Computed values

r²SCAN+rVV10 predicts that sulvanite-type Cu3VTe4 [P-43m] has a volume of 25.0 Å³ per atom.

DFT-r2SCAN predicts that Cu11Au7Si2 [P4/mmm] has a density of 12.93 g/cm³, an energy above competing phases of 29 meV/atom, a cohesive energy of 3.84 eV/atom and a states at Fermi level of 0.29 per eV per atom.

DFT-r2SCAN gives CaSiN2 [P212121] a density of 3.24 g/cm³, an energy above competing phases of -68 meV/atom and a cohesive energy of 5.53 eV/atom.

DFT-r2SCAN predicts that the (131) surface of Zr2TiC3 [C2/m] has a work function of 4.15 eV.

DFT-r2SCAN gives AgCu3O4 [P-6m2] a volume of 11.2 Å³ per atom.

r²SCAN+rVV10 gives CsLa2CuTeSe3 [Cmcm] a density of 5.52 g/cm³, an energy above competing phases of 8 meV/atom and a cohesive energy of 4.75 eV/atom.

DD-RSH-CAM, as a correction to r²SCAN+rVV10 gives the (201) surface of RaBa(O2)2 [P21/m] an ionisation energy by DD-RSH-CAM of 5.76 eV and an electron affinity by DD-RSH-CAM of -1.12 eV.

DFT-r2SCAN gives MgMn3Au2Te12 [P21] (remark: the magnetic order is undecided) a largest atomic moment of 4.35 μB, a magnetisation of 0.00 T, a size of the spin polarisation at Fermi level of 0.00 % and a lead of parallel spins over the best other order of -24 meV per magnetic atom.

DFT-r2SCAN gives ScIrO4 [P21/c] a shear modulus of 74 GPa and a Young's modulus of 196 GPa.

G0W0 with spin-orbit coupling gives Ga6GeIO13F3 [Cm] a calculated band gap of 2.42 eV.

DFT-r2SCAN gives the (01-12) surface of Ca2Pd3Ag14 [R-3m] a surface energy of 0.99 J/m².

r²SCAN+U predicts that PbCu7W8O32 [C2] has a volume of 11.4 Å³ per atom.

r²SCAN+U predicts that La5Mo2O12 [C2] has an energy of a vacancy of O in a face of 4.12 eV.

DFT-r2SCAN predicts that the (110) surface of Ba3HfNb4O15 [P4bm] has a surface energy of 1.03 J/m².

DFT-r2SCAN predicts that the (310) surface of NaWO3 [Im-3] has a surface energy of 1.21 J/m².

r²SCAN+rVV10 gives Pb3Mg2Se5 [R-3m] a density of 6.94 g/cm³, an energy above competing phases of 45 meV/atom and a cohesive energy of 3.59 eV/atom.

DFT-HSE06 predicts that SnMoO4F2 [P21/m] has a calculated least direct gap of 4.48 eV and a calculated band gap with spin-orbit coupling of 4.32 eV.

r²SCAN+rVV10 gives the (110) surface of LiNO3 [P4332] a surface energy of 0.21 J/m².

DFT-r2SCAN predicts that VMo2S4 [C2/m] has a shear modulus of 70 GPa and a Young's modulus of 169 GPa.

DFT-r2SCAN gives a neutral vacant gallium site in In2GaN3 [Cmc21] (Ga-rich) a formation energy of 6.65 eV.

r²SCAN+rVV10 gives RbSc4TaB8O2 [R-3m] a volume of 10.8 Å³ per atom.

In experiments on CaHfO3 (Pnma), the formation enthalpy is -433 kcal/mol (298 K). DFT-r2SCAN gives CaHfO3 [Im-3] a formation energy of -3.61 eV per atom.

DFT-r2SCAN gives the (110) surface of Sr2Ru2O7 [Fd-3m] a surface energy of 1.05 J/m².

DFT-r2SCAN predicts that FePt2 [Immm] has a volume of 14.5 Å³ per atom.